1. HfGe (Fm3̄m, no. 225): PBEsol electronic DOS in a window of about ±0.4 eV centered on the Fermi energy 0.278 states/eV per atom
2. WMo₄S₄Se₆, Te_Se center (site 1 of 6) in a sheet, substituted fraction x = 1/12: MS1 (remark: doubtful) VBM depth below vacuum 5.7 eV
3. BaTi₂Nb₂O₆ (P4/mmm, no. 123), neutral Oᵢ center, 33-atom supercell: PBEsol calculated highest occupied to lowest unoccupied eigenvalue gap 0.000 eV
4. VAu (P4/nmm, no. 129), neutral Va_V center, V-rich case, periodic cell with 32 atoms: HSE06 (remark: doubtful: it includes the strain energy of another functional's geometry) defect formation energy 1.4 eV
5. Fe₅Co₃Pt₂ (P4/mmm, no. 123): r2SCAN calculated electronic band gap 0.0 eV
6. Zr₃In (P6₃/mmc, no. 194), (0001) facet, film thickness 10.3 Å: vdW-DF3-opt2 electronic DOS in a window of about ±0.2 eV centered on the Fermi energy 1.572 states/eV per atom
7. skutterudite BaPt₄Ge₁₂, Al_Pt center, substituted fraction x = 1/8: SOGGA electronic DOS in a window of about ±0.4 eV centered on the Fermi energy 0.457 states/eV per atom
8. ZrIrPtZn (I-4m2), Hf substituting for Zr, 1 in 8: HSE06 (remark: doubtful: it includes the strain energy of another functional's geometry) ΔE_sub -0.2 eV